Zn2GaAl3O8 [R-3m, No. 166], under biaxial strain of +2.4% in the (0001) plane, other dimensions fixed; r2SCAN meta-GGA; energy relative to the unstrained cell: 16.44 meV/atom; mean in-plane stress, positive in tension: 10.82 GPa
LiZrPtGa [F-43m, No. 216], biaxially strained by +4.5% in the (001) plane; DFT (PBEsol); energy relative to the unstrained cell: 32.17 meV/atom; mean in-plane stress, positive in tension: 7.381 GPa
cadmium diarsenide [I4122, No. 98], +1.6% [001] uniaxial strain, lateral dimensions fixed; DFT (PBEsol); energy relative to the unstrained cell: 1.725 meV/atom; uniaxial stress, positive in tension: 1.387 GPa
KHBr2 [R-3m, No. 166], -1.2% strain applied along the [1-100] axis; DFT (PBEsol); energy relative to the unstrained cell: 0.073 meV/atom; uniaxial stress, positive in tension: -0.057 GPa
HgZn4STe4 [R3m, No. 160], -0.5% strain applied along the [1-100] axis; r2SCAN+D3(BJ); energy relative to the unstrained cell: 0.123 meV/atom; uniaxial stress, positive in tension: -0.290 GPa
Nb3Au2 [I4/mmm, No. 139], +3% strain applied along the [100] axis; PET-OMat-S (machine-learned potential); energy relative to the unstrained cell: 5.737 meV/atom; uniaxial stress, positive in tension: 3.411 GPa
Bi2Sb2SSeTe4 [Cm, No. 8], -2% strain applied along the [001] axis; rVV10; energy relative to the unstrained cell: 2.040 meV/atom; uniaxial stress, positive in tension: -1.001 GPa
LaFClI [R3m, No. 160], under biaxial strain of +1.5% in the (0001) plane, other dimensions fixed; rVV10; energy relative to the unstrained cell: 4.890 meV/atom; mean in-plane stress, positive in tension: 1.816 GPa
cobalt distannide [Fm-3m, No. 225], biaxially strained by +1% in the (001) plane; MACE-MPA-0 (machine-learned potential); energy relative to the unstrained cell: 2.154 meV/atom; mean in-plane stress, positive in tension: 1.728 GPa
Sc2AlN3 [Immm, No. 71], -1.5% strain applied along the [001] axis; DFT (PBEsol); energy relative to the unstrained cell: 3.266 meV/atom; uniaxial stress, positive in tension: -6.640 GPa
GeSi7 [I-42m, No. 121], biaxially strained by +3% in the (001) plane; GFN1-xTB (tight binding); energy relative to the unstrained cell: 14.98 meV/atom; mean in-plane stress, positive in tension: 3.437 GPa
3R-MoSe2 [R3m], -1% uniaxial strain along [11-20]; GFN1-xTB (tight binding) (remark: doubtful: it relaxed to a cell whose proportions differ from the given one's by over 8%); energy relative to the unstrained cell: 0.745 meV/atom; uniaxial stress, positive in tension: -1.209 GPa
tungstenite (tungsten disulphide) [P63/mmc, No. 194], +1% strain applied along the [1-100] axis; rev-vdW-DF2; energy relative to the unstrained cell: 1.132 meV/atom; uniaxial stress, positive in tension: 2.232 GPa
Ti2AlN [P63/mmc, No. 194], biaxially strained by +1% in the (0001) plane; CHGNet 0.3.0 (machine-learned potential); energy relative to the unstrained cell: 1.331 meV/atom; mean in-plane stress, positive in tension: 1.498 GPa
silver gallium diselenide [P-4m2, No. 115], +2.4% [110] uniaxial strain, lateral dimensions fixed; DFT (PBEsol); energy relative to the unstrained cell: 2.802 meV/atom; uniaxial stress, positive in tension: 1.644 GPa
fluorite cerium(IV) oxide, +1.5% strain applied along the [001] axis; PET-OMat-S+D3(BJ) (machine-learned potential); energy relative to the unstrained cell: 2.773 meV/atom; uniaxial stress, positive in tension: 4.441 GPa